First-principles data

When a C atom (in C6H18N3Zr; bonded to 3 H and N; C-N 1.47 Å; one of 5 alike) of reacted Zr(NMe2)4 (split into C6H18N3Zr (on O and Zr) and C2H6N (on Zr)) on bare monoclinic ZrO2(-111) (coverage 0.75 per nm²) is calculated with PBEsol ΔSCF on r²SCAN+rVV10 geometries (remark: not checked against measurements; other products may be lower), the carbon 1s core-level binding-energy shift relative to gas-phase TDMAZ C bonded to 3 H and N, averaged over 8 atoms is -0.34 eV.
When atomic F on the Rh(100) surface (1.7 F atoms/nm², most stable site) is calculated with rev-vdW-DF2, the signed vertical distance of F above the clean slab's top atoms is 1.62 Å, the F–Rh nearest-neighbour distance is 2.11 Å and the AIM atomic charge q_F is -0.60 e.
When Re on Sn's site in rutile SnO2 in P42/mnm (net spin 0 μB at charge +3 and 1 μB at charge +2) is calculated with r²SCAN (remark: one charge would lose its carrier to a band; such energies were too low in their lab check), the Eem for electron capture at q = +3 (vertical, if radiative) is 1.17 eV and the Franck-Condon photoionization energy for hole release from charge +3 is 0.61 eV.
We ran rev-vdW-DF2 on CH3 adsorbed on Ru(0001) precovered with 5.9 CO per nm² (1.02 nm² cell) and found that its sum of net atomic Bader charges over the adsorbate is -0.24 e, its ΔWF on adsorption is -0.21 eV and its top harmonic vibrational frequency of the adsorbed species is 2804 cm-1.